WC gives LiZrPdGa (space group P-43m) (fixed LiZrPdAl cell) a density of states within about 0.4 eV of the Fermi energy of 0.296 states/eV per atom.

r²SCAN predicts that Cs2GeCl2At2 (space group I4/mmm) (on the lattice of Cs2SnCl2At2) has a B_0 of 8 GPa.